First-principles data

Task: estimate the DFT-PBEsol result for WTaSi in Ima2, No. 46 (constrained to the HfTaSi lattice).
Answer: calculated Eg 0.00 eV

Task: estimate the GW (G0W0@PBE) result for zinc-blende ZnS in F-43m (+1.6% biaxial strain in the (001) plane).
Answer: calculated Eg 3.24 eV
In experiments on unstrained ZnS (zincblende, F-43m), the band gap is 3.68 eV (300 K).

Task: estimate the HSE06@PBE result for ZB InP (4 GPa).
Answer: calculated Eg 1.68 eV
Experiment gives InP (F-43m) at ambient pressure a band gap of 1.34 eV (298 K).

Task: estimate the HSE06@PBE result for InGaP2 in P3m1.
Answer: calculated Eg 1.41 eV
In experiments on InGaP2 (phase not stated), the band gap is 1.8 eV.